First-principles data

Formula, Space group, measured, Functional, Result
hexagonal Mn3Ge, P6_3/mmc, "Mn3Ge (D0_22, I4/mmm): saturation moment per atom 0.23 μB (298 K, composition Mn3.4Ge)", r²SCAN, net magnetization 2.64 μ_B/atom
rhombohedral Ge3Si3N8, R3, -, GGA-PBE, compression modulus 218 GPa